{"compound": "thermal ALD of CoSi2 on Co/Si-terminated CoSi2(110) from Co(iPr-amd)2, then Si2Cl6, then H2", "system": "doses: 10 Pa for 2 s then 100 Pa for 10 s then 100 Pa for 10 s, with 5 s purges, iPr-amd: N,N'-diisopropylacetamidinate", "method": "a mean-field microkinetic model on rev-vdW-DF2 (worse than guessing on published processes)", "remark": "this model missed its lab check; the precursor already loosens a ligand as it lands; the model has no sink for the precursor's carbon, so any that stays limits growth; no growth of CoSi2, with solid Si3N4 favoured; that may be false, as this functional puts deposition too far uphill", "net Co loading per cycle at T = 100 °C [atoms/nm²]": 0.00, "net Si loading per cycle at T = 100 °C [atoms/nm²]": 0.00, "net Co loading per cycle at T = 200 °C [atoms/nm²]": 0.00, "net Si loading per cycle at T = 200 °C [atoms/nm²]": 0.00}
{"compound": "amorphous In-Zn oxide (In:Zn = 2:1)", "system": "In atom (bonded to 5 O at 2.06 to 2.24 Å), defect-free, quenched sample 3", "method": "HSE06 on r2SCAN geometries", "remark": "such values missed their lab check, which had only other elements; a learned potential made the glass; the sign means little, as η is near 1", "C_Q (e²qQ/h) of ¹¹⁵In [MHz]": 101}
{"compound": "V_OH defect (one H inside an O vacancy) in a-In-Sn-Zn-O with In:Sn:Zn = 4:1:1", "system": "mean over sites", "method": "HISS + transition-state theory with r2SCAN prefactors", "remark": "a learned potential made the glass; not checked against measurements; in r2SCAN it would probably ionise first at some sites", "lg(k/s⁻¹) for the lowest-barrier H jump from metal to metal at 100 °C in charge state +1": -8.4, "lg(k/s⁻¹) for the lowest-barrier H jump from metal to metal at 250 °C in charge state +1": -2.2, "lg(k/s⁻¹) for the lowest-barrier H jump from metal to metal at 400 °C in charge state +1": 1.2}
{"compound": "aqueous HF2⁻ cleavage of the B-N bond of the B(NH2)2-NHB(NH2)2 cluster, a model of boron nitride", "system": "3 further explicit waters, etchant at 1 mol/L, associative path", "method": "ωB97M-V/SMD//B3LYP-D4", "remark": "this method missed its lab check", "ΔG(separated reactants → product complex) at 25 °C [kJ/mol]": -12.9}
{"compound": "GaF3(01-12) with one added GaF3 unit", "system": "reaction Ga* + 3 F* + 2 HNMe2(g) → GaF(NMe2)2(g) + 2 HF(g) at the added Ga atom (originally bonded to 6 F), 2.01 nm² cell", "method": "ωB97M-V//r2SCAN+rVV10", "remark": "r2SCAN+rVV10 missed its lab check on which materials etch", "energy of the overall reaction per atom removed [eV]": 3.52}
{"compound": "V_Ga close to the coherent Al0.25Ga0.75N/GaN(0001) heterointerface, Al0.25Ga0.75N strained to GaN", "system": "1.0 Å into the Al0.25Ga0.75N from interface 2, the N face, (000-1), of GaN against Al0.25Ga0.75N, at a site bonded to 4 N, Fermi level at the VBM of GaN, against α-Ga", "method": "HSE", "remark": "one site in one model; the defect moves or rebonds away from this site; not converged with the cell's size; a hybrid's energy for a metal is a doubtful reference; not checked against measurements", "formation energy for a defect charge of +3 [eV]": 5.59}
{"compound": "Al8SbAs7", "space_group": "F-43m", "system": "N on Sb's site, an ordered alloy", "method": "DD-RSH-CAM", "sole stable charge state [e]": 0.00}
{"compound": "monoclinic ZrO2", "space_group": "P21/c", "system": "Al on Zr's site next to Ge on Zr's site, charge 0, spin 1/2, about C1 symmetry, nucleus: Al with 6 O at 1.88 to 2.01 Å, part of the defect, 1.93 Å from the atom with the most spin", "method": "PBEsol on HSE06 geometries", "remark": "a lower, rearranged state exists", "quadrupole coupling constant CQ(²⁷Al) [MHz]": 3.62, "site spin magnetisation (Voronoi-cell integration) [electrons]": -0.006}
{"compound": "clean β-Si3N4(10-10) surface", "system": "C atom (in C2H5Zn; bonded to 2 H, C and Zn) of reacted ZnEt2 (split into C2H5Zn (on N) and C2H5 (on Si)), coverage 0.76 per nm²", "method": "r2SCAN ΔSCF on r2SCAN+rVV10 geometries", "remark": "not checked against measurements; other products may be lower", "C 1s binding energy shift referenced to C bonded to 2 H, C and Zn in gaseous diethylzinc [eV]": -0.46, "initial-state contribution to the C 1s core-level shift relative to C bonded to 2 H, C and Zn in gas-phase ZnEt2 [eV]": 0.57, "final-state (screening) part of the C 1s shift (relative to C bonded to 2 H, C and Zn in gaseous ZnEt2) [eV]": -1.03}
{"compound": "corundum (Al2O3)", "system": "vacancy-Y pair (V_Al–Y_Al), charge 0, spin 1/2, about C1 symmetry, nucleus: Y with 7 O at 2.09 to 2.83 Å, part of the defect, 7.11 Å from the atom with the most spin", "method": "r2SCAN on HSE06 geometries", "remark": "a lower, rearranged state exists; the isotropic part lacks core polarization", "A_iso(⁸⁹Y) [MHz]": -0.02, "⁸⁹Y dipolar hyperfine coupling constant T (A∥ = A_iso + 2T) [MHz]": -0.05}
{"compound": "Pca2₁ HfO2 with Sc on 6.25% and V on 6.25% of the cation sites", "system": "stress-free, one quasi-random Hf28Sc2V2O64 cell, single domain, axis 1 the long one and 3 along the polarization as counted from fluorite", "method": "r2SCAN+rVV10", "remark": "not checked against measurements", "elastic modulus C11 [GPa]": 244, "elastic modulus C22 [GPa]": 363, "elastic modulus C33 [GPa]": 371, "elastic modulus C23 [GPa]": 107, "elastic modulus C13 [GPa]": 59, "elastic modulus C12 [GPa]": 80}
{"compound": "amorphous In-Zn oxide (In:Zn = 1:3)", "system": "O atom (bonded to 2 In and 2 Zn; 3.27 Å from the defect) at an O vacancy with one H 4.1 Å away (charge -1; as H on metal; the missing O was bonded to 1 In and 3 Zn; the metals nearest to the vacant site are In at 1.4 Å, Zn at 1.8 Å, Zn at 2.1 Å, Zn at 2.7 Å and Zn at 3.3 Å)", "method": "r²SCAN", "remark": "not checked against measurements; a learned potential made the glass; it may ionize in a larger cell; metals trap two of the electrons, and in HSE06 such forms are almost never as stable as charge +1; without the cell's charged background, about 0.2 eV higher per unit of positive charge; with the core hole its sign may differ", "O 1s XPS binding energy shift (initial-state approximation) referenced to the mean of all O sites in the defect-free film [eV]": -0.21, "initial-state O 1s core-level binding energy shift relative to the same atom in the defect-free structure [eV]": -0.25}
{"compound": "O vacancy near the interface of SiO2 on polar 4H-SiC surfaces", "system": "0.4 Å into the amorphous SiO2 from interface 2, the C face, (000-1), of 4H-SiC against SiO2, total charge 0, reaction: Si-C + NH3 → Si-NH2 + H-C", "method": "HISS", "remark": "one path at one site in one model; not checked against measurements", "reaction energy ΔEr (EFS − EIS) [eV]": -1.08}
{"compound": "HfZrO4", "space_group": "Pc", "system": "N on O's site next to Y on Hf's site, polar orthorhombic phase, Hf and Zr in alternate (001) planes, charge +3, spin 1/2, on the O site with 2 Hf and 1 Zr at a mean 2.11 Å, about C1 symmetry, nucleus: O with 2 Zr at 2.13 to 2.25 Å and 2 Hf at 2.13 to 2.34 Å, 2.53 Å from the atom with the most spin", "method": "HSE", "¹⁷O principal hyperfine coupling constant (smallest in magnitude) [MHz]": -0.56, "intermediate-magnitude principal value of the ¹⁷O hyperfine tensor [MHz]": -0.64, "¹⁷O A-tensor eigenvalue of largest magnitude [MHz]": -10.3, "core contribution to the ¹⁷O Fermi contact term [MHz]": 2.29}
{"compound": "monoclinic HfO2", "system": "Y-C pair (Y_Hf–C_O), charge 0, spin 1/2, on the O site with 3 Hf at a mean 2.08 Å, about C1 symmetry, nucleus: C with 1 O at 1.47 Å, 2 Hf at 2.14 to 2.23 Å and 1 Y at 2.83 Å, part of the defect and with the most spin", "method": "PBEsol on HSE06 geometries", "¹³C Fermi contact term a [MHz]": 59.5, "dipolar ¹³C hyperfine coupling constant T (A∥ = a_iso + 2T) [MHz]": 58.5, "site spin magnetisation (Voronoi-cell integration) [electrons]": 0.660}
{"compound": "gas-phase fragmentation of the Nb(CF3)Cl4⁻ anion to NbCl4⁻ and neutral CF3", "method": "ωB97M-V//ωB97X-D3(BJ)", "remark": "not checked against measurements", "fragmentation energy at 0 K [eV]": 2.19}
{"compound": "reconstructed F-terminated a-SiO2 surface", "system": "one impact of a neutral 5 eV F atom, incident along the normal, on a line that passes 0.56 Å from F 1.4 Å below the top and 0.92 Å from Si 2.3 Å below the top, slab at 0 K, depths below the host's highest atom, negative above it", "method": "r2SCAN molecular dynamics", "remark": "one trajectory, not a mean; a learned potential made the glass", "projectile depth at 1.3 fs [Å]": -1.40, "projectile depth at 10.1 fs [Å]": -0.77, "projectile depth at 19 fs [Å]": -0.15, "projectile depth at 23.7 fs [Å]": 0.11, "projectile depth at 37.5 fs [Å]": 0.37, "projectile depth at 58.8 fs [Å]": 0.80}
{"compound": "In-Ga-Zn oxide (amorphous, 5:1:6 metal atomic ratio)", "system": "In atom (bonded to 5 O and 1 H; to 6 O without the defect; 2.01 Å from the defect) at an O vacancy holding one H (charge +1; as H on metal; the missing O was bonded to 3 In; nearest metals In at 2.1 Å, In at 2.3 Å, In at 2.5 Å, Zn at 3.4 Å and In at 3.5 Å)", "method": "HSE06 on r2SCAN geometries", "remark": "such values missed their lab check, which had only other elements; a learned potential made the glass", "C_Q (e²qQ/h) of ¹¹⁵In [MHz]": -326}
{"compound": "Si0.5Ge0.5(100) 2×1 with a single Cl bonded to each dimer atom", "system": "etch step (*Si)GeCl3 + Cl(g) → *Si• + GeCl4(g) (Cl• breaking the last Ge-Si back bond, from the Ge side; once the site has reacted with 2 Cl2), at a site where one Ge atom starts bonded to Cl at 2.17, Cl at 2.18, Cl at 2.19, Si at 2.53 Å, 1.22 nm² cell", "method": "transition-state theory on RPBE//r2SCAN+rVV10", "remark": "r2SCAN+rVV10 missed its lab check on barriers; a lower path may exist; includes the strain of a crowded layer; one random arrangement of the alloy; semilocal DFT tends to lower or remove radicals' barriers; without the halogen atom's spin-orbit coupling", "lg(r/s⁻¹) per free surface site at 25 °C, starting from the gas at a pressure of 1 Torr": -1.5, "lg(r/s⁻¹) per free surface site at 250 °C, starting from the gas at a pressure of 1 Torr": 1.0, "lg(r/s⁻¹) per free surface site at 600 °C, starting from the gas at a pressure of 1 Torr": 2.4}
{"compound": "bare (100)-oriented germanium surface with asymmetric dimers in a primitive (2×2) pattern", "system": "surface Ge atom (bonded to 3 Ge, and to In of the adsorbate; 0.3 Å below the adsorbate-free surface's top heavy atom; one of 2 alike) beside the adsorbed product of the step InMe2* → InMe* + Me* (earlier: InMe3 dissociates at its bond to Me), coverage 0.78 per nm²", "method": "r2SCAN on r2SCAN+rVV10 geometries", "remark": "the product may have lower forms", "Bader effective charge of germanium in the ground state [e]": -0.17, "q_Bader(Ge) with the core hole (hole charge included) [e]": -0.47}
{"compound": "product complex of the gas-phase ligand exchange W((CH3)3CN)2(N(CH3)2)2 + AlH3 → WH((CH3)3CN)2(N(CH3)2) + AlH2(N(CH3)2)", "system": "singlet", "method": "ωB97X-D3(BJ)", "r(Al–N) for the bond made in the reaction [Å]": 1.92, "Mayer bond order (MBO) of the Al–N bond created during the reaction": 0.68}
{"compound": "Si3Ge (P-4m2) with Tl on 12.5% of the Ge sites (1.5×10²¹ cm⁻³)", "system": "ordered alloy, periodic array of neutral dopants, at the undoped r2SCAN lattice, no spin-orbit coupling", "method": "TASK on r2SCAN geometries", "remark": "not checked against measurements", "impurity scattering potential for holes (rms matrix element times cell volume) at q = 0.81 Å⁻¹ and 0.34 eV from the valence band edge [eV Å³]": 180}
{"compound": "amorphous In-Zn oxide (In:Zn = 1:5)", "system": "In atom (bonded to 4 O; to 5 O without the defect; 2.63 Å from the defect) at interstitial H (charge -1; as H on metal; nearest metals Zn at 1.7 Å, Zn at 1.7 Å, Zn at 2.6 Å, In at 2.6 Å and In at 3.3 Å)", "method": "LAK on r2SCAN geometries", "remark": "such values missed their lab check, which had only other elements; a learned potential made the glass; usually not the lowest form at this charge; the sign means little, as η is near 1", "C_Q (e²qQ/h) of ¹¹⁵In [MHz]": 147}
{"compound": "Hf in place of one Si atom 2.6 Å below the Si/Ti-terminated Ti5Si3(0001) surface", "method": "rev-vdW-DF2", "height h of Hf above the top atoms of the bare surface [Å]": -2.52, "Hf offset from the lattice site [Å]": 0.20, "shortest Hf–Ti distance [Å]": 2.66, "shortest Hf–Si distance [Å]": 2.79, "Bader net atomic charge Q(Hf) [e]": -0.45, "largest host-lattice atomic displacement u_max [Å]": 0.26}
{"compound": "In-Ga-Zn oxide (amorphous, 1:2:1 metal atomic ratio)", "system": "O atom (of a hydroxyl; neighbours Ga at 1.89 Å (which has 4 O), In at 2.23 Å (6 O); H at 0.975 Å; 0.98 Å from the defect) at interstitial H (charge +1; as a hydroxyl; nearest metals Ga at 2.5 Å, In at 2.7 Å, In at 3.0 Å, Zn at 3.0 Å and Ga at 3.1 Å)", "method": "HSE06 on r2SCAN geometries", "remark": "such values missed their lab check; a learned potential made the glass; the sign means little, as η is near 1", "¹⁷O quadrupolar coupling constant C_Q [MHz]": 5.99, "asymmetry parameter η of the electric field gradient tensor": 0.98}
{"compound": "P substituting for Ti at the coincidence interface of C54 TiSi2(001) with Ru(0001)", "system": "one solute atom per 0.79 nm², matched at 1:3 surface cells, rotated by 29.9°, Ru strained by 2% and 1.4%, with a the shortest axis and c the longest", "method": "GGA-PBEsol", "remark": "the same calculation in r2SCAN missed its lab check; an idealized interface, with no sites tried inside the Ru; the conductor would break within itself first", "Rice-Wang embrittlement energy per solute atom, signed negative for embrittlers and positive for cohesion enhancers, solute ending up on the Ru fracture surface [eV]": -2.89}
{"compound": "bare Ni(111)", "system": "ordered monolayer of the alcohol C4H10O (R-OH → RO* + ½ H2, R = butyl), 5.5 molecules per nm², 2 per cell", "method": "r2SCAN+rVV10 on rev-vdW-DF2 geometries", "remark": "not checked against measurements; uncertain by about 0.2 μB", "spin moment of the ferromagnetic slab after coating minus that before [μB per molecule]": -0.1}
{"compound": "gaseous Nb(O)Me3", "system": "name: trimethyloxoniobium", "method": "binary-encounter-Bethe (BEB) theory on G0W0 levels//ωB97X-D3(BJ)", "remark": "not checked against measurements", "total electron ionization cross section at 12 eV [Å²]": 0.557, "total electron ionization cross section at 15 eV [Å²]": 2.41, "total electron ionization cross section at 20 eV [Å²]": 6.33, "total electron ionization cross section at 30 eV [Å²]": 11.6, "total electron ionization cross section at 50 eV [Å²]": 15.7, "total electron ionization cross section at 70 eV [Å²]": 16.6}
{"compound": "amorphous Ga2O3", "system": "Ga atom (bonded to 4 O; 2.54 Å from the defect) at interstitial H (charge -1; as a hydroxyl; nearest metals Ga at 2.4 Å, Ga at 2.4 Å, Ga at 2.5 Å, Ga at 3.0 Å and Ga at 3.2 Å)", "method": "HSE06 on r2SCAN geometries", "remark": "such values missed their lab check; a learned potential made the glass; metals trap two of the electrons", "gallium-71 quadrupolar coupling C_Q [MHz]": 18.2}
{"compound": "cubic InP", "space_group": "#216", "system": "substitutional Ni on the In site at a perfect screw dislocation, Burgers vector 1/2⟨110⟩, line along ⟨110⟩, core structure: glide set, reconstructed with a double period, one defect per 16.7 Å of line", "method": "r²SCAN", "remark": "this method missed its lab check in Si", "dislocation binding energy for a Fermi level 0.25 eV above the valence band maximum, positive if attractive [eV]": 0.84, "dislocation binding energy for a Fermi level 0.93 eV above the valence band maximum, positive if attractive [eV]": 0.19}
{"compound": "GaP (F-43m) with 6.25% of the Ga atoms replaced by Mg (1.5×10²¹ cm⁻³)", "system": "periodic array of neutral dopants, at the undoped r2SCAN lattice, no spin-orbit coupling", "method": "TASK on r2SCAN geometries", "remark": "the same calculation in HSE06 missed its lab check", "optical effective mass of holes m*_opt [m0]": 0.511, "bare plasma energy [eV]": 2.04}
{"compound": "In-Ga-Zn oxide (amorphous, 2:3:1 metal atomic ratio)", "system": "Ga atom (bonded to 4 O; 3.86 Å from the defect) at an O vacancy with one H 3.4 Å away (charge -1; as H on metal; the missing O was bonded to 2 In, 1 Ga and 1 Zn; the metals nearest to the vacant site are In at 1.5 Å, In at 1.8 Å, In at 2.6 Å, In at 2.8 Å and Ga at 3.4 Å)", "method": "r²SCAN", "remark": "such values missed their lab check; a learned potential made the glass; metals trap two of the electrons, and in HSE06 such forms are almost never as stable as charge +1", "gallium-71 quadrupolar coupling C_Q [MHz]": -19.6, "asymmetry parameter η of the electric field gradient tensor": 0.20}